Task: estimate the SOGGA result for the rhombohedral Sc4Au3In(11-20) surface [R-3m, No. 166] (4.8 Å film).
Answer: calculated band gap 0.00 eV